Computed values

solid In(dmap)2(Me), molecular crystal, space group P-1, 2 formula units per primitive cell, hypothetical packing copied from the Ga analogue | rev-vdW-DF2 | shortest In···C contact between neighbouring molecules: 4.28 Å